According to r2SCAN meta-GGA, a (1 0 0) slab of monoclinic Zr2V2C3 [C2/m, #12] (top layer C, then Zr and, on the other side, top layer Zr, then V) has a mean surface energy of 3.20 J/m² and a mean tensile surface stress averaged over directions of -0.9 N/m.
At the r2SCAN meta-GGA level, a (1 1 1) slab of cubic VMnFeSi [F-43m, #216] (top layer V, then Fe and, on the other side, top layer Mn, then Si) shows a mean surface energy of 3.59 J/m² and a mean tensile surface stress averaged over directions of 2.6 N/m.
According to r2SCAN meta-GGA, a (0 0 1) slab of tetragonal UPd2Ge2 [I4/mmm, #139] (top layer U, then Ge and, on the other side, top layer Ge, then 2 Pd) has a mean surface energy of 1.38 J/m² and a mean tensile surface stress averaged over directions of 0.0 N/m.
According to r2SCAN meta-GGA, a (1 0 1) slab of tetragonal LaRhAs [I41md, #109] (top layer La, then Rh and, on the other side, top layer La, then As) has a mean surface energy of 1.23 J/m² and a mean tensile surface stress averaged over directions of 1.0 N/m.
At the r2SCAN meta-GGA level, a (1 0 1) slab of tetragonal LaAuAl3 [I4mm, #107] (top layer half a layer of La, then Al) shows a mean surface energy of 1.44 J/m² and a mean tensile surface stress averaged over directions of 1.1 N/m.
At the r2SCAN meta-GGA level, the (110) surface of Cu2ZnSiTeSe3 [Cm] (ending in half a plane of Zn over Te and, on the other side, ending in half a plane of Zn over Se) shows a mean surface energy of 0.41 J/m² and a mean tensile surface stress averaged over directions of 0.4 N/m.
According to r2SCAN meta-GGA, a (1 0 0) slab of orthorhombic Y2Pt [Pnma, #62] (top layer Y, then Pt and, on the other side, top layer Y, then Y) has a mean surface energy of 1.23 J/m² and a mean tensile surface stress averaged over directions of 2.0 N/m.
At the r²SCAN+rVV10 level, the (210) surface of PtPb3Bi [P42/mnm] (ending in Bi over half a plane of Pb, Pt and Pb and, on the other side, ending in 2 Pb over Bi, half a plane of Pb, Bi, Pt, Pt and 2 Pb) shows a mean surface energy of 0.54 J/m² and a mean tensile surface stress averaged over directions of 0.8 N/m.
According to r2SCAN meta-GGA, a (0 0 1) slab of monoclinic BiSc6S3 [P21/m, #11] (top layer Sc, then S and, on the other side, top layer Bi, then Sc) has a mean surface energy of 0.97 J/m² and a mean tensile surface stress averaged over directions of 0.9 N/m.
According to r2SCAN meta-GGA, a (11-20) slab of trigonal Sr3Ga3TaSi2O14 [P321, #150] (top layer 2 Sr, then 2 O and, on the other side, top layer Ga, then 2 O) has a mean surface energy of 1.46 J/m² and a mean tensile surface stress averaged over directions of -0.1 N/m.
At the r²SCAN+rVV10 level, a (1 1 1) slab of cubic BaSrAuAs [F-43m, #216] (top layer half a layer of Au, then Ba and, on the other side, top layer half a layer of Au, then Sr) shows a mean surface energy of 0.68 J/m² and a mean tensile surface stress averaged over directions of 1.1 N/m.
At the r2SCAN meta-GGA level, a (1 0 0) slab of cubic Sc6Al2N [Fm-3m, #225] (top layer Sc2Al2, then Sc4N and, on the other side, top layer Sc4N, then Sc2Al2) shows a mean surface energy of 1.35 J/m² and a mean tensile surface stress averaged over directions of 1.3 N/m.
According to r²SCAN+rVV10, a (1 1 0) slab of cubic HgCd7Te8 [F-43m, #216] (top layer Cd4Te4, then HgCd3Te4 and, on the other side, top layer HgCd3Te4, then Cd4Te4) has a mean surface energy of 0.36 J/m² and a mean tensile surface stress averaged over directions of 0.3 N/m.
According to r2SCAN meta-GGA, a (1 0 0) slab of orthorhombic FeCo2Ge2 [Pmma, #51] (top layer Co (out of FeCo), then CoGe2 and, on the other side, top layer Fe (out of FeCo), then CoGe2) has a mean surface energy of 1.87 J/m² and a mean tensile surface stress averaged over directions of -0.1 N/m.
At the r2SCAN meta-GGA level, a (1 1 1) slab of CsCl-type TiIr (top layer Ir, then Ti and, on the other side, top layer Ti, then Ir) shows a mean surface energy of 1.97 J/m² and a mean tensile surface stress averaged over directions of 2.1 N/m.
At the r2SCAN meta-GGA level, a (2 1 0) slab of cubic Ca6HfO8 [Fm-3m, #225] (top layer O, then 2 Ca (out of Ca2HfO2) and O and, on the other side, top layer HfO2 (out of Ca2HfO2), then O) shows a mean surface energy of 1.37 J/m², a filled surface states above valence top of 0.90 eV, an empty surface states below conduction bottom of 0.95 eV and a mean tensile surface stress averaged over directions of 0.5 N/m.
At the r2SCAN meta-GGA level, a (1 1 1) slab of Heusler Ni2MnSn (top layer Ni, then Sn and, on the other side, top layer Mn, then Ni) shows a mean surface energy of 1.61 J/m² and a mean tensile surface stress averaged over directions of 1.0 N/m.
According to r2SCAN meta-GGA, a (1 1 1) slab of cubic Au4SnSb3 [Pm-3m, #221] (top layer SnSb3, then 4 Au and, on the other side, top layer 4 Au, then SnSb3) has a mean surface energy of 0.82 J/m² and a mean tensile surface stress averaged over directions of -0.6 N/m.
At the r2SCAN meta-GGA level, a (1 1 1) slab of cubic MgInCr4Se8 [F-43m, #216] (top layer Cr, then Mg and, on the other side, top layer In, then 3 Se) shows a mean surface energy of 0.61 J/m² and a mean tensile surface stress averaged over directions of 0.0 N/m.
At the r2SCAN meta-GGA level, a (01-12) slab of rhombohedral Co2Sn3Te3 [R-3, #148] (top layer half a layer of Sn, then Te and, on the other side, top layer half a layer of Sn, then 2 Te) shows a mean surface energy of 0.92 J/m² and a mean tensile surface stress averaged over directions of 0.2 N/m.
At the r2SCAN meta-GGA level, a (1 1 1) slab of cubic YRh2 [Fd-3m, #227] (top layer Rh, then Y and, on the other side, top layer Y, then 3 Rh) shows a mean surface energy of 1.98 J/m² and a mean tensile surface stress averaged over directions of 3.1 N/m.
According to r2SCAN meta-GGA, the (001) surface of BaIrSn3 [I4mm] (ending in half a plane of Ba over Sn and, on the other side, ending in half a plane of Ba over Ir) has a mean surface energy of 1.04 J/m² and a mean tensile surface stress averaged over directions of 0.3 N/m.
According to r2SCAN meta-GGA, a (1 1 0) slab of tetragonal Mg2HgCdS4 [I-42m, #121] (top layer HgCdS2, then Mg2S2 and, on the other side, top layer Mg2S2, then HgCdS2) has a mean surface energy of 0.51 J/m², a filled surface states above valence top of 0.25 eV and a mean tensile surface stress averaged over directions of 0.0 N/m.
At the r2SCAN meta-GGA level, a (11-20) slab of rhombohedral Lu3AlO6 [R-3, #148] (top layer half a layer of O, then O and 2 Lu and, on the other side, top layer half a layer of O, then Lu) shows a mean surface energy of 1.63 J/m², a filled surface states above valence top of 0.99 eV, an empty surface states below conduction bottom of 2.08 eV and a mean tensile surface stress averaged over directions of 1.1 N/m.